First-principles data

ZrNbFe (No. 38) was studied in DFT (r2SCAN), where its maximum local spin magnetic moment μ_spin within a sphere equals 2.55 Bohr magnetons. (NH₄)₂C₄N₁₂ (No. 12) was studied in r²SCAN+rVV10 shifted to the HSE06 gap, where its zero-frequency electronic refractive index equals 1.78, its electronic dielectric constant equals 3.17, its n(589 nm) equals 1.83, its Δn(λ → ∞) equals 0.555, its birefringence value (Δn) at λ = 589 nm equals 0.626 and its Abbe number (νd) equals 19. Y₂Ir₄CuP₃ (No. 115) was studied in DFT (r2SCAN), where its first-neighbor distance r(Ir–P) equals 2.24 Å, its first-neighbor distance r(Ir–Cu) equals 2.41 Å and its first-neighbor distance r(Y–Ir) equals 3.05 Å. LaGaSe₂ (No. 5) was studied in r²SCAN+rVV10 shifted to the HSE06 gap, where its refractive index n for 589 nm light polarised normal to (001) equals 4.01, its index of refraction along b at a wavelength of 589 nm equals 4.23 and its na(589 nm) equals 4.47. Within r²SCAN+rVV10, C₁₁H₁₀BrF₃N₂O₃S (No. 2) is found to have an average atomic basin volume of fluorine from Bader analysis of 15.7 Å3. Within r²SCAN+rVV10 shifted to the HSE06 gap, Rb2OsBr6 (I4/mmm) is found to have a RI at 589 nm (polarization ⊥ c) of 2.21 and a refractive index for 589 nm light polarised parallel to the c-axis of 2.46. Within DFT (r2SCAN), LiPdPSe₄ (No. 140) is found to have an electric field gradient Vzz at Li of 0.01 ×10²¹ V/m², a quadrupole asymmetry parameter for lithium of 0.00, a size of the Li NMR quadrupolar coupling CQ of 0.0095 MHz, a highest pure quadrupole resonance frequency of lithium of 0.0048 MHz, an electric field gradient Vzz at P of -1.10 ×10²¹ V/m² and a quadrupole asymmetry parameter for phosphorus of 0.00. Within r²SCAN+U, epsilon-titanium(II) oxide (remark: metallic, and in good metals electrons carry most of the heat) is found to have a κe at 300 K (Wiedemann–Franz, r2SCAN) of 29 W m-1 K-1, a B/G of 1.43, a longitudinal acoustic velocity of 8.54 km/s, a S-wave velocity VS of 5.14 km/s, a mean sound speed of 5.69 km/s, a Debye temperature TD of 774 K and a minimum phonon thermal conductivity of 2.2 W m-1 K-1. Measurements on TiO (phase not stated) find a Debye temperature of 436 K (calorimetric, from heat capacity near 40 K, apparently counted per formula unit rather than per atom).